DFT results

Calculations on the (11-20) face of Cd4ZnSe5 in R3m (thickness t = 4.2 Å) with optPBE-vdW yield an ionization energy of 5.92 eV.
Calculations on the (1 0 1) face of RhCu5 in P4/mmm (thickness t = 10.0 Å) with optPBE-vdW yield a N(E) within ~0.2 eV of E_F of 0.629 states/eV per atom.
With HSE06, we obtain for the (001) surface of LaPdSn2 in Cmcm (4.6 Å film) a computed E_gap of 0.00 eV.
With revTPSS, we obtain for the (11-20) face of NiAs-type MgTe in P63/mmc (thickness t = 12.5 Å) an ionization energy of 5.78 eV.
With MS-PBEl, we obtain for Zr2CoAl8 in P4/mmm a N(E) within ~0.4 eV of E_F of 0.356 states/eV per atom.
Calculations on a slab model of the (11-20) surface of KCuCl2 (~10 Å thick, indexed on the ordered crystal's axes, outermost K replaced by Na) with HISS yield an E_vac − E_CBM of 1.96 eV.
Calculations on the (001) surface of WAlO4 in P21/c (10.0 Å film) with r2SCAN yield an electron work function of 4.20 eV.
With r2SCAN, we obtain for a neutral O vacancy in GdPd2O4 in I41/a (28-atom cell) a N(E) within ~0.4 eV of E_F of 0.381 states/eV per atom, a spin polarization near the Fermi level of 2.70 %, a total spin magnetic moment of the cell of 27.91 μB and a highest spin magnetic moment among all atomic sites of 6.933 μB.
Calculations on ZrSnS4 in P21 with evGW0@r2SCAN yield a computed widest band gap in the vicinity of the Fermi level of 1.620 eV and a computed highest occupied to lowest unoccupied eigenvalue gap of 1.620 eV.
With SCAN+rVV10, we obtain for the (11-20) face of Ba2MgAu in R3m (thickness t = 4.7 Å) (remark: doubtful: it includes the strain energy of another functional's geometry) a specific surface energy of 0.44 J m-2.
Calculations on Ti2AlN in P63/mmc with rMS-RPBEl yield a N(E) within ~0.4 eV of E_F of 0.418 states/eV per atom.
Calculations on CsNa2F3 in Immm with SevenNet-l3i5 (machine-learned potential) yield a bulk modulus K of 29 GPa.
Calculations on CsLiTiF6 in P312 with PBEsol yield a Debye temperature derived from elastic moduli of 240.7 K.
With HSE06, we obtain for InAlS2 in Ima2 a computed E_gap of 1.81 eV.
Calculations on a Pb substitutional on Na in K3NaCu2As2 in Pm (1 in every 4 substituted) with EV93 yield a computed widest band gap in the vicinity of the Fermi level of 0.495 eV and a computed highest occupied to lowest unoccupied eigenvalue gap of 0.000 eV.
With LDA, we obtain for the (1 0 0) face of RbCuCl3 in I4/mmm (thickness t = 13.6 Å) (remark: doubtful: it includes the strain energy of another functional's geometry) a specific surface energy of 0.32 J m-2.
With r2SCAN-L, we obtain for I substituting for Te (next to 3 Cu and 2 Ti) in a sheet of Cu2TiTe3 (16.7% I) a N(E) within ~0.4 eV of E_F of 0.617 states/eV per atom.
With r2SCAN, we obtain for a neutral missing O atom (next to 2 H) in kieserite-type H2NiSeO5 (supercell size: 36 atoms) a total spin magnetic moment of the cell of 8 μB, a highest spin magnetic moment among all atomic sites of 1.701 μB and a median energy of optical transitions of 9.659 eV.
With DSH, we obtain for B substituting for Si in reidite (ZrSiO4) in I41/a (1 in 10) a computed widest band gap in the vicinity of the Fermi level of 4.877 eV, a computed highest occupied to lowest unoccupied eigenvalue gap of 1.492 eV, a total spin magnetic moment of the cell of 1 μB and a highest spin magnetic moment among all atomic sites of 0.244 μB. Experimentally, undoped ZrSiO4 (amorphous) has a band gap of 6.0 eV.
With PET-MAD-S 1.6 (machine-learned potential), we obtain for the (10-10) surface of FrKI2 in R-3m (12.0 Å film) a specific surface energy of 0.22 J m-2.
Calculations on a Ga substitutional on Ta in rock-salt TaC in Fm-3m (1 in every 27 substituted) with PBEsol yield a substitution energy of 3.75 eV.
With r2SCAN, we obtain for Ge substituting for In in RhCu2In in P4/mmm (1 in 8) a N(E) within ~0.4 eV of E_F of 0.269 states/eV per atom.
With PBEsol, we obtain for a Sr substitutional on K (9-fold site) in Ruddlesden-Popper K3Ni2F7 (1 in every 6 substituted) (remark: not the ground state) a total spin magnetic moment of the cell of 7 μB and a highest spin magnetic moment among all atomic sites of 1.558 μB.
Calculations on the (0 0 1) face of MgLa2 in Cmcm (thickness t = 14.3 Å) with PBEsol+D3(BJ) (remark: doubtful: it includes the strain energy of another functional's geometry) yield a specific surface energy of 1.12 J m-2.